Computed values

According to PBEsol, Pt2Mo-type VNi₂(010) surface (Immm) (7.0 Å thick film) has a WF of 4.60 eV.
According to PBE, a 2D slab of copper(II) bromide has a WF of 5.98 eV.
At the LDA level, IrPtGe₂(010) surface (Pmc2₁) (18.8 Å thick film) shows a WF of 5.10 eV.
At the LDA level, the (110) surface of TiNbGa2 (Pmmm) (6.8 Å film) shows a WF of 4.68 eV.
According to r²SCAN, the (110) surface of SrPd2BiP (I4mm) (6.6 Å film) (remark: doubtful) has a WF of 3.56 eV.
At the LDA level, a (010) film of TaW (about 12 Å thick ({110} on the underlying cubic axes), with Ti for the outermost Ta) shows a WF of 4.26 eV.
At the r²SCAN level, the (11-20) surface of ZrTiNbN3 (P3m1) (9.3 Å film) shows a WF of 2.91 eV.
At the LDA level, the (11-20) surface of FeNiAs4 (R-3m) (8.2 Å film) (remark: doubtful) shows a WF of 4.84 eV.